Simulation summary

Crystal & System & Method & Result \\
\hline
transition state in the aqueous oxidation of the Ge-H bond of Ge(GeH3)2(OH)-H (a cluster model of germanium) by HO2⁻ & 3 further explicit waters, etchant at 1 mol/L, one-step oxidation; at this point: Ge-O forms, H-O forms, Ge-H breaks, O-O breaks and 2 H transfers & B3LYP-D4/C-PCM & d(Ge–H) for the bond to the leaving group 1.673 angstrom; modulus of the imaginary frequency ω$_{i}$ 792 cm^-1; incipient Ge–O bond length 2.841 angstrom; attack angle relative to the bond to the leaving group 14 degrees \\
intermediate in the aqueous cleavage of the Ge-H bond of GeH(GeH3)2-H (a cluster model of germanium) by OH⁻ & 6 further explicit waters, etchant at 1 mol/L, direct path with no adduct; at this point: with the bond broken and a new group on the center & B3LYP-D4/C-PCM & d(Ge–H) for the bond to the leaving group 3.578 angstrom; length of the new Ge-O bond 1.838 angstrom; angle between the newly formed bond and the leaving-group bond 39 degrees \\
gaseous GeH2(PH3)⁺ & doublet, cation of: dihydrido(phosphine)germanium & ωB97X-D3(BJ) & Ge–H interatomic distance (central atom to ligand) 1.528 angstrom; Ge–P interatomic distance 2.356 angstrom; angle subtended at Ge by two H atoms 118 degrees; bond angle ∠(H–Ge–P) 104 degrees \\
third transition state in the aqueous cleavage of the Ge-H bond of GeH(SiH3)(OH)-H (a cluster model of SiGe) by F⁻ & 3 further explicit waters, etchant at 1 mol/L, associative path; at this point: H transfer & B3LYP-D4/C-PCM & d(Ge–H) for the bond to the leaving group 3.418 angstrom; modulus of the imaginary frequency ω$_{i}$ 1254 cm^-1 \\
the transition state in the aqueous cleavage of the Ge-H bond of GeH(GeH3)2-H (a cluster model of germanium) by two HF & 3 further explicit waters, etchant at 1 mol/L, its parts already together, direct path with no adduct; at this point: Ge-F forms, Ge-H breaks and 4 H transfers & B3LYP-D4/C-PCM & d(Ge–H) for the bond to the leaving group 1.800 angstrom; modulus of the imaginary frequency ω$_{i}$ 742 cm^-1; incipient Ge–F bond length 2.195 angstrom; attack angle relative to the bond to the leaving group 174 degrees \\
the intermediate in the aqueous oxidation of the Ge-H bond of GeH(GeH3)F-H (a cluster model of germanium) by HO2⁻ & 3 further explicit waters, etchant at 1 mol/L, multistep oxidation; at this point: adduct & B3LYP-D4/C-PCM & d(Ge–H) for the bond to the leaving group 1.539 angstrom; length of the new Ge-O bond 2.022 angstrom; angle between the newly formed bond and the leaving-group bond 94 degrees \\
intermediate in the aqueous oxidation of the Ge-H bond of Ge(GeH3)(OH)2-H (a cluster model of germanium) by HO2⁻ & 3 further explicit waters, etchant at 1 mol/L, multistep oxidation; at this point: adduct & B3LYP-D4/C-PCM & d(Ge–H) for the bond to the leaving group 1.547 angstrom \\
gaseous GeH2(py) & py: pyridine & PBE0-D3(BJ) & r(Ge-H) between the central atom and the ligand 1.593 angstrom; r(Ge-N) between the central atom and the ligand 2.130 angstrom; intrinsic atomic orbital charge on the central Ge -0.03 e; q(Ge) of the central atom from Bader analysis 0.75 e \\
transition state in the aqueous cleavage of the Ge-H bond of Ge(SiH3)2(OH)-H (a cluster model of SiGe) by HF2⁻ & 3 further explicit waters, etchant at 1 mol/L, direct path with no adduct; at this point: Ge-F forms, Ge-H breaks and H transfer & B3LYP-D4/C-PCM & d(Ge–H) for the bond to the leaving group 1.896 angstrom; modulus of the imaginary frequency ω$_{i}$ 128 cm^-1; incipient Ge–F bond length 1.967 angstrom; attack angle relative to the bond to the leaving group 177 degrees \\
intermediate in the aqueous cleavage of the Ge-H bond of Ge(SiH3)2F-H (a cluster model of SiGe) by water & 3 further explicit waters, in pure water, associative path; at this point: adduct & B3LYP-D4/C-PCM & d(Ge–H) for the bond to the leaving group 1.535 angstrom; length of the new Ge-O bond 2.507 angstrom; angle between the newly formed bond and the leaving-group bond 78 degrees \\
gaseous GeH2I⁺ & singlet, cation of: iodogermyl radical & ωB97X-D3(BJ) & Ge–H interatomic distance (central atom to ligand) 1.519 angstrom; Ge–I interatomic distance 2.361 angstrom; angle subtended at Ge by two H atoms 122 degrees; bond angle ∠(H–Ge–I) 119 degrees \\
gaseous GeHI⁻ & doublet, anion of: iodogermylene & ωB97X-D3(BJ) & Ge–H interatomic distance 1.607 angstrom; Ge–I interatomic distance 2.689 angstrom; bond angle ∠(H–Ge–I) 92 degrees \\